Computed values

* Heusler TaCo2Al, -2.25% uniaxial strain along [110], other dimensions held: PBEsol net spin moment 0.5 μB per atom [experiment: unstrained TaCo2Al (L2_1, Fm-3m): saturation moment per atom = 0.375 μB]